Computed values

We ran r²SCAN on Ba₃Sn₂P₄ [P2₁/c, monoclinic] and found that its r²SCAN energy gap without spin-orbit interaction is 1.11 eV. When the 119Sn Mössbauer spectrum of K₂BeSnS₄ [I-4, tetragonal] is calculated with r²SCAN+rVV10, the δ(Sn) relative to CaSnO₃ or SnO₂ is 1.36 mm/s, the quadrupolar splitting for Sn is -0.54 mm/s, the zz component of the Sn electric-field-gradient tensor in its principal axis system is 6.51 ×10²¹ V/m² and the electric field gradient asymmetry η at the tin nucleus is 0.00. When YRuZn [Pnma] is calculated with r²SCAN, the cell volume per atom is 18.6 Å³/atom. When Na₃DyBr₆ [R3, rhombohedral] is calculated with r²SCAN+rVV10, the E(VB) − E(VB−1) is 0.00 eV.